the elementary reaction ZrBr4(ads) + AlCl3(ads) → AlBrCl3(ads) + ZrBr3(ads) on the Al-terminated (110) surface of ZrAl3 (D0_23) was studied in rev-vdW-DF2 (remark: a lower path, on which other bonds change too, may exist; a reactant or product has no intact minimum), where its r(Zr···Br) of the scissile bond in the transition structure equals 5.12 Å, its Br-Al separation at the saddle point for the nascent bond equals 2.92 Å, its rigid-slab imaginary frequency at the first-order saddle point, given as a positive number equals 64 cm^-1, its net Bader charge of the adsorbate at the transition state equals -2.20 e and its change in forward activation energy on including zero-point energy equals -0.01 eV.